First-principles data

According to HSE06, Rh₃Zn₂In (P4/mmm) (remark: doubtful: it includes the strain energy of another functional's geometry) has an enthalpy of formation of -0.60 eV per atom.
According to r2SCAN+SOC, Zr₃MoSi₂ (Fmm2) has an enthalpy of formation of -0.67 eV per atom.
According to PBEsol, NbNi₂Ga (P4/mmm) has an enthalpy of formation of -0.34 eV per atom.
At the PBEsol level, ordered NaBr₀.₂I₀.₈ (I4/mmm) shows an enthalpy of formation of -1.46 eV per atom.
At the PBEsol level, SnTaNbS₅O (Cm) shows an enthalpy of formation of -0.99 eV per atom.
At the LDA level, InGa₂SbAs₂ (Imm2) shows an enthalpy of formation of -0.19 eV per atom.
At the HSE06 level, In₂Pd₃Zn (P4/mmm) shows an enthalpy of formation of -0.70 eV per atom.
At the WC level, ZnIn₂SiN₄ (I4̄2m) (remark: doubtful: it includes the strain energy of another functional's geometry) shows an enthalpy of formation of -0.37 eV per atom.
According to r2SCAN-L, NbPtAl₂ (P4/mmm) has an enthalpy of formation of -0.63 eV per atom.
At the PET-OMat-S (machine-learned potential) level, Ca₂N₂H (C2/c) shows an enthalpy of formation of -0.64 eV per atom.
At the LDA level, LaCuZn₂Al (Imm2) (remark: doubtful: it includes the strain energy of another functional's geometry) shows an enthalpy of formation of -0.32 eV per atom.
According to optB86b-vdW, ZrVN2 (P-6) has an enthalpy of formation of -1.36 eV per atom.